Q: What does B3LYP-D4/C-PCM with no outer waters give for the aqueous [AsCl₂(OH)₂]⁻ ion (seesaw, singlet)?
A: The shortest As–Cl bond length is 2.373 Å, the d_max(As–Cl) is 2.718 Å and the As–O distance to the hydroxido ligand is 1.828 Å.